DFT results

Crystal; Symmetry; Case; Functional; Result
Mg-Y-Sn compound Mg3Y4Sn; No. 166; -2.4% strain applied along the [11-20] axis; PBEsol; "density of states within about 0.2 eV of the Fermi energy 0.787 states/eV per atom; strain energy 3.039 meV per atom; applied uniaxial stress (σ > 0 for tension) -1.582 GPa"
Rh-Co-Cu-Al compound RhCo2Cu2Al5; No. 12; -; TM; density of states within about 0.2 eV of the Fermi energy 0.476 states/eV per atom